formula & case & functional & remark & longitudinal interatomic force constant (Cartesian IFC) of the bond [eV/Å²] \\
\hline
AlN(10$\bar{1}$0) with 1 ML NH$_2$ atop surface Al and 1 ML H atop surface N (one per site) & band of the symmetric N-H stretch of hydrogen-bonded NH2 bonded to Al (one mode per cell) at the reacting site after the step N-H* + Hf(NMe2)4 → N-Hf(NMe2)3* + HNMe2, cell area 0.9 nm² & r²SCAN+rVV10 & noisy force constants; the product may have lower forms & 39.8 \\